Calculated properties

Calculations on the gas-phase reaction CH3CH2SH + Si(OH)3(Si(OH)3) → SiH(OH)3 + Si(OH)3(SCH2CH3) (second reactant: a molecular model of an oxygen vacancy, which is an Si-Si bond; surface modeled: silica) with PW6B95-D3(BJ)//ωB97X-D3(BJ) (remark: not checked against measurements) yield an enthalpy change from reactants to products at 298 K of -79.0 kJ mol⁻¹.
With r2SCAN-D4//ωB97X-D3(BJ), we obtain for the dissociation of HCNH into HCN and H in the gas phase (parent molecule: iminomethyl radical) (remark: not checked against measurements) a bond strength (BDE, 0 K) of 1.01 eV.
Calculations on an isolated slab with 8 metal-atom layers built from bulk P42/nmc Hf0.5Zr0.5O2 in the (112) orientation (indexed on a 3.6 × 3.6 × 5.2 Å cell, Hf and Zr in alternate planes, with 1 × (3 O replaced by 2 N) on each face per 37 Å² cell) with r2SCAN+rVV10 (remark: not checked against measurements; it may have no barrier to the lower form; only metastable) yield an ECoN in cation layer 1 (numbered from the side with the higher vacuum level) of 4.8, an ECoN in cation layer 2 (numbered from the side with the higher vacuum level) of 6.4, an ECoN in cation layer 3 (numbered from the side with the higher vacuum level) of 6.7, an ECoN in cation layer 4 (numbered from the side with the higher vacuum level) of 6.2, an ECoN in cation layer 5 (numbered from the side with the higher vacuum level) of 6.2 and an ECoN in cation layer 6 (numbered from the side with the higher vacuum level) of 6.9.
With rev-vdW-DF2, we obtain for one Cr atom on free-standing pristine monolayer 1H-NbS2 (where it lands) (remark: the same calculation in r2SCAN+rVV10 missed its lab check) a distance of the atom from the monolayer mid-plane of 2.19 Å.